Crystal; Symmetry; Case; Theory; Remark; Result
Ba3 C3 Ir1 N3; P6_3/m, no. 176; -; N12-SX; -; calculated smallest direct gap 1.768 eV
Br2 Nb6 Pd3 S16; P1, no. 1; far pair; r2SCAN+D3(BJ); doubtful: the reference from which the result counts may be unsound; interaction energy of the pair (negative for attraction) -0.224 eV
Ag1 F6 Pd1 Rb2; I4/mmm, no. 139; neutral vacant rubidium site (Vac_Rb), 30-atom cell; PBEsol; -; density of states within about 0.4 eV of the Fermi level 0.279 states/eV per atom
In2 S1 Se1; P6_3mc, no. 186; aluminum at the indium position (Al_In) (site 1 of 4), 1 in 24; DD-RSH-CAM; -; "calculated widest gap near the Fermi level 1.732 eV; calculated gap between filled and empty levels 1.732 eV"
Cu5 Sc4 Zr1 (101) surface; P4/mmm, no. 123; 12.6 Å film; PBEsol; -; surface energy 1.83 J/m2
Al1 O1 Zr3; Cmcm, no. 63; neutral vacant oxygen site (Vac_O), 30-atom cell, from the pure elements; HSE06; doubtful: it includes the strain energy of another functional's geometry; formation energy 5.73 eV
F1 S2 Sn1 Sr1; P4/nmm, no. 129; neutral vacant tin site (Vac_Sn), 40-atom cell, from the pure elements; r2SCAN; doubtful; formation energy 2.49 eV
Al1 Bi1 Cd2 O6; R3, no. 146; indium at the cadmium position (In_Cd) (site 2 of 2), 1 in 8; r2SCAN; -; "lattice constant a 5.383 Å; lattice constant c 14.86 Å; mean distance from the doped site to its 6 nearest neighbours 2.223 Å; change in volume per atom 0.060 %"